Computed values

crystal	space group	theory	ΔHf [eV per atom]
K4Ge(P2S6)2	C2/c, monoclinic	GGA-PBEsol	-0.7